Calculated properties

[transition-state theory on ωB97M-V//r2SCAN+rVV10] amorphous Si3N4 with 4.3 NH2 and 4.3 NH per nm², tetrakis(tert-butoxo)hafnium adsorbed on a full inhibitor layer of acetylacetone (enol) (bound by Hacac + NH2* → C5H7O2* + NH3; 3.4 per nm²), 1.16 nm² cell (remark: not checked against measurements; crowded by its periodic images; one patch of a glass that a learned potential made; the slab has a lower form; with estimated vibrations): Arrhenius activation energy of molecular desorption (250 °C) = 1.05 eV, log10 of the rate constant of molecular desorption in s⁻¹ (150 °C) = 8.3, log10 of the rate constant of molecular desorption in s⁻¹ (250 °C) = 10.7, log10 of the rate constant of molecular desorption in s⁻¹ (350 °C) = 12.3